r²SCAN+rVV10 gives a 2D slab of VSeTe (uniaxial Δa/a0 = +3% at fixed transverse dimensions, with a the shortest lattice vector) (remark: doubtful) a hole mass (harmonic mean over directions) of 0.859 m_e.